Formula  Space group  Theory  Calculated lowest direct band-gap energy E_dir [eV]
Hf2S2Se4Ti  C2/m  HSE06+D3(BJ)  0.861
CsInO2  R-3m  evGW0@PBEsol  3.506